Computed values

transition-state theory on r²SCAN+rVV10 (no better than guessing on published processes) gives the initial uptake of (cyclopentadienyl)tris(dimethylamido)hafnium after the inhibitor hexanethiol (100 Pa; a full layer wherever it stays) on Cu(111) (clean) vs. a-SiO₂ (4.1 OH nm⁻²) (precursor pressure of 10 Pa) (remark: this method missed its lab check on sticking probabilities; first steps on ideal surfaces, not a film's selectivity; one patch of a glass that a learned potential made; the limits are for a further step that takes 1 s or no time; the slab has a lower form; this approach missed its lab check on selectivity; uptake on Cu(111) is rough) a lower limit of log10 of the uptake-rate ratio Cu(111)/SiO₂ at 150 °C of -55.5, a lower limit of log10 of the uptake-rate ratio Cu(111)/SiO₂ at 250 °C of -46.7, an upper bound of log_10(r_Cu(111)/r_SiO₂), r = uptake rate, at 150 °C of -47.6 and an upper bound of log_10(r_Cu(111)/r_SiO₂), r = uptake rate, at 250 °C of -39.7.